DFT results

crystal & symmetry & case & method & calculated energy band gap [eV] \\
\hline
Mn2O(SO4) & I41/amd & - & r²SCAN+U & 2.80 \\
Pd2AuSn6 & #71 & - & r²SCAN & 0.00 \\
Cs2KLaP2 & #72 & start: r²SCAN & GW (G0W0 from r²SCAN) & 2.37 \\
V6OsZn & #200 & - & r²SCAN & 0.00 \\